Simulation summary

- Ag2TlFeS4 [I-4, No. 82]: PBEsol formation energy -0.16 eV per atom
- MoRuCo [P63/mmc, No. 194]: r²SCAN-L formation energy 0.03 eV per atom
- ScNi4As2 [P42/mnm, No. 136]: MACE-MPA-0 (machine-learned potential) formation energy -0.59 eV per atom
- NiCu4Ag4 [I4/mmm, No. 139]: SOGGA11 (remark: doubtful: it includes the strain energy of another functional's geometry) formation energy 0.14 eV per atom
- AsOF [P21/c, No. 14]: r²SCAN+D3(BJ) formation energy -1.75 eV per atom
- Hf3Mn2Ag [P4/mmm, No. 123]: RPA@r²SCAN (remark: doubtful: it includes the strain energy of another functional's geometry) formation energy -0.10 eV per atom
- Mg2ScCd [I4/mmm, No. 139]: PET-OMat-S (machine-learned potential) formation energy -0.14 eV per atom
- MgMoN2 [P63/mmc]: HSE06 (remark: doubtful: it includes the strain energy of another functional's geometry) formation energy -0.98 eV per atom
- RbPbAs [P63mc, No. 186]: HSE06 formation energy -0.38 eV per atom
- LaAu2Cu2 [I4/mmm, No. 139]: GAM (remark: doubtful: it relaxed to a cell whose proportions differ from the given one's by over 8%) formation energy -0.11 eV per atom
- Ti3VCo4 [P4/mmm, No. 123]: PBEsol formation energy -0.32 eV per atom
- ordered SnS0.625Se0.125Te0.25 [P2/m, No. 10]: r2SCAN formation energy -0.33 eV per atom
- YCo2As2 [I4/mmm, No. 139]: r2SCAN formation energy -0.74 eV per atom
- MgTlO6Br [P312, No. 149]: r2SCAN (remark: doubtful: two programs disagree under PBEsol) formation energy -0.63 eV per atom
- ordered Mg0.4Cd0.2Zn0.4Se [I-4m2, No. 119]: PBEsol formation energy -0.85 eV per atom
- MnPdPtNi [Pmmm, No. 47]: AM05 formation energy -0.20 eV per atom
- ZrPt2Se3Te3 [P31m, No. 157]: rev-vdW-DF2 formation energy -0.52 eV per atom
- MgVF6 [Cm, No. 8]: PBEsol formation energy -3.04 eV per atom
- Co6N [P-31m, No. 162]: TM (remark: doubtful: it includes the strain energy of another functional's geometry) formation energy 0.09 eV per atom
- TaCo4Ti5 [P4/mmm, No. 123]: MS-PBEl (remark: doubtful: it includes the strain energy of another functional's geometry) formation energy -0.30 eV per atom
- PbAl2ZrO6 [R32, No. 155]: RPA@r²SCAN formation energy -2.81 eV per atom
- ordered SnS1.25Te0.75 [P3m1, No. 156]: r²SCAN+rVV10 (remark: doubtful: it includes the strain energy of another functional's geometry) formation energy -0.36 eV per atom
- Ag7AuAl2Sb [Cm]: r2SCAN formation energy -0.03 eV per atom
- Ba3CaPb2O9 [P-3m1, No. 164]: MACE-MPA-0 (machine-learned potential) formation energy -1.93 eV per atom
- CoPt3 [Pm-3m]: HSE06 formation energy -0.39 eV per atom
- NaGaSb [C2/m]: PBEsol formation energy -0.25 eV per atom
- ordered Sn0.125Si0.875 [R-3m, No. 166]: WC formation energy 0.08 eV per atom
- Cs3ReH6 [Fm-3m, No. 225]: PET-OMat-S (machine-learned potential) formation energy -0.06 eV per atom
- Fe4Pt3Ni [Pmmm, No. 47]: AM05 (remark: doubtful: it includes the strain energy of another functional's geometry) formation energy -0.15 eV per atom
- LaSc3As4 [Cmmm, No. 65]: HSE06 (remark: doubtful: it includes the strain energy of another functional's geometry) formation energy -1.60 eV per atom
- Fe6CoGe [P4/mmm, No. 123]: r2SCAN (remark: doubtful: it includes the strain energy of another functional's geometry) formation energy -0.07 eV per atom
- V3SbRh12 [Im-3m, No. 229]: PET-MAD-S 1.6 (machine-learned potential) formation energy -0.37 eV per atom